First-principles data

## (101)-oriented alpha-cristobalite SiO2 with 4.9 Q3 Si-OH surface sites per nm², band of the skeletal bend at C bonded to O and Ru (mixed with the skeletal bend at Ru bonded to seven C and O; antisymmetric Ru-C stretch of C bonded to O and Ru; the 2nd highest in wavenumber of 3 such; one mode per cell) at the reacting site after the step O-H* + RuCpEt(CO)2 → O-Ru(C5H5)(CO)2* + C2H6, 1.6 nm² per periodic cell
r2SCAN+rVV10 results
remark: the product may have lower forms
contribution of the assigned motion to the band: 41 %